Calculated properties

1. orthorhombic Li2SnO3 (space group Cmc21): GGA-PBEsol B_0 60 GPa